First-principles data

## Li/P co-substituted wurtzite GaN with cation-site fractions of 4.17% Li and 4.17% P, fully relaxed Ga44Li2P2N48 supercell, one special quasi-random structure
r2SCAN+rVV10 results
remark: not checked against measurements
cell parameter a: 3.165 Å
cell length c: 5.156 Å